r2SCAN+rVV10 run on 1L GeSe supported on Nb(110) (remark: the sheet didn't stay whole) finished: unrelaxed separation energy per unit area = 4.192 J/m^2, interfacial separation d_int = 2.029 angstrom, contact work function = 4.708 eV, vacuum-level shift ΔE_vac upon sheet adsorption = 0.040 eV
r2SCAN+rVV10 run on 1L h-BN supported on graphite finished: unrelaxed separation energy per unit area = 0.347 J/m^2, interfacial separation d_int = 3.341 angstrom, contact work function = 4.311 eV, vacuum-level shift ΔE_vac upon sheet adsorption = 0.126 eV
r²SCAN run on In in place of Ga at the interface of Pt(311) on GaN(10-10), 2.02×10¹⁴ per cm² (remark: an idealized interface; this method failed its lab check on Si and Ge) finished: E(solute at interface) − E(solute in bulk GaN) = -0.80 eV, n-type SBH modulation by the interfacial dopant, relative to the undoped contact = 0.11 eV
r2SCAN+rVV10 with HSE06 band edges run on I-42d ZnSnP2(100) on I-42d ZnSnAs2(100), fit 2 (remark: not checked against measurements) finished: ΔEv (film relative to the substrate) = -0.42 eV, ΔEc (film relative to the substrate) = 0.65 eV
r2SCAN with HSE06 band edges run on Sc2Sb on Ge(110) (remark: this method failed its lab check) finished: electron injection barrier = 0.47 eV, hole injection barrier = 0.18 eV
r2SCAN+rVV10 run on Pd(111) deposited on CaO(001) (rock salt type) (remark: this method failed a lab check: a work of adhesion's change between two substrates) finished: reversible work per unit area to separate the interface into two free surfaces = 1.20 J/m^2, work of adhesion (lesser of the work of separation and twice the metal surface energy) = 1.20 J/m^2, contact angle (CA) = 111 deg
r2SCAN+rVV10 run on Ca(111) deposited on ReB2(10−10) (rhenium diboride type) finished: reversible work per unit area to separate the interface into two free surfaces = 2.92 J/m^2, work of adhesion (lesser of the work of separation and twice the metal surface energy) = 1.12 J/m^2, contact angle (CA) = 0 deg, equilibrium interface separation deq = 2.22 angstrom
r2SCAN+rVV10 run on Nb4O5(101)/NdSe(100) finished: work per unit area to separate the interface into two free surfaces = 2.01 J/m^2, shortest interfacial contact distance = 2.34 angstrom, work function of the film minus that of the substrate = 0.77 eV
r²SCAN run on crystalline NbTaC2 on amorphous ZrO2 (remark: a learned potential made the glass; this method failed its lab check) finished: effective work function (EWF) = 3.940 eV
r2SCAN+rVV10 run on RuAl(110) deposited on SrO-ended SrTiO3(001) (cubic perovskite type) (remark: this method failed its lab check) finished: reversible work per unit area to separate the interface into two free surfaces = 0.93 J/m^2, work of adhesion (lesser of the work of separation and twice the metal surface energy) = 0.93 J/m^2, contact angle (CA) = 131 deg
r2SCAN+rVV10 with HSE06 band edges run on Cmc21 BaZnF4(110) on P-3m1 Cs2PtC2(10-10) finished: ΔEv (film relative to the substrate) = -4.37 eV, ΔEc (film relative to the substrate) = 1.29 eV
r2SCAN with HSE06 band edges run on Gd on top of AlGaSb2(110) (remark: this method failed a lab check: a barrier's change between two contacts on one III–V crystal; this method failed a lab check: a barrier's change between two nitrides or other such compounds on Si or Ge; 4f levels left out) finished: electron injection barrier = 0.19 eV, hole injection barrier = 0.66 eV
r²SCAN run on Ta2Si on Si(001), with segregated Ir finished: interface energy per unit area = 1.02 J/m^2
r2SCAN+rVV10 with HSE06 band edges run on CuAlTe2(001)/GaSb(100) heterojunction, coincidence cell 2 (remark: not checked against measurements) finished: ΔEv (film relative to the substrate) = -0.39 eV, ΔEc (film relative to the substrate) = 1.11 eV
r2SCAN+rVV10 with HSE06 band edges run on Ta4AlC3(0001) on a LaYO3(001) substrate (remark: this method failed a lab check: a barrier's change between two metals on one substrate) finished: electron injection barrier = 2.15 eV, hole injection barrier = 4.21 eV
r²SCAN run on TaPd2 on c-BN(001) finished: interface energy per unit area = 4.07 J/m^2